Within r2SCAN+rVV10, Ba<sub>2</sub>SrLaSe<sub>4</sub> (P2/m) is found to have a bare plasma frequency ω<sub>pl</sub> of 3.02 eV, a root-mean-square Fermi velocity of 6.39 ×10⁵ m/s, a ρ·λ of 34.7 ×10⁻¹⁶ Ω m², an ω<sub>p</sub>,min of 2.81 eV, a largest principal plasma frequency of 3.12 eV and a ρλ along the most favorable axis of 32.3 ×10⁻¹⁶ Ω m².